DFT results

optB86b-vdW on r2SCAN geometries gives Be diffusion via vacancies in RhSi (space group Pnma) (Si sublattice, paired with V_Si, lattice parameters b < a < c) (remark: not checked against measurements) a solute-vacancy binding energy (positive if they attract) of 0.06 eV.

PBEsol on r2SCAN geometries predicts that Si diffusion via vacancies in AlNi (space group Pm-3m) (from substitutional Si on the Ni sublattice plus an Ni vacancy, the most stable pair having Si on an Al site) (remark: not checked against measurements; the host rearranges differently round the pair and the lone vacancy) has a solute-vacancy binding energy (positive if they attract) of 0.16 eV.